Simulation summary

orthorhombic ZnSnN2 (space group Pna21) (temperature: 600, carriers: holes, doping: 19) was studied in strained cells' stresses (r2SCAN+rVV10), where its longitudinal modulus, as AMSET was given it equals 248 GPa.